DFT results

ScRhGe [Pnma], Ti substituting for Sc, 1 in 8 / WC (remark: doubtful: it includes the strain energy of another functional's geometry) / substitution energy E_sub: 0.8 eV
Mg2La [P63/mmc], Pb substituting for Mg (site 1 of 2), 1 in 24 / hybrid DFT (HSE06) / substitution energy E_sub: -1.1 eV
tetragonal Ga₄Al₂P₃As₃ [P-4m2, #115], Sn-on-Ga substitution (site 1 of 2), 1 in every 16 substituted / MACE-MPA-0 (machine-learned potential) / substitution energy E_sub: 0.9 eV
tetragonal Cs₂CuBrCl₆ [I4/mmm, #139], Se-on-Br substitution, 1 in every 4 substituted / MACE-MPA-0 (machine-learned potential) / substitution energy E_sub: -0.6 eV
monoclinic WAlO₄ [C2/m, #12], Sb-on-W substitution, 1 in every 6 substituted / BEEF-vdW (remark: doubtful: it includes the strain energy of another functional's geometry) / substitution energy E_sub: 2.7 eV
triclinic In₂GaAl₃As₆ [P1, #1], Tl-on-Al substitution (site 2 of 3), 1 in every 12 substituted / DFT (r2SCAN) / substitution energy E_sub: 1.5 eV
rhombohedral Sb₂Se₂Te [R3m, #160], Pb-on-Sb substitution (next to 6 Se), 1 in every 14 substituted / r²SCAN+D3(BJ) / substitution energy E_sub: -0.5 eV
tetragonal RbCu₄Se₃ [P4/mmm, #123], Cd-on-Cu substitution, 1 in every 16 substituted / DFT (r2SCAN) / substitution energy E_sub: -0.4 eV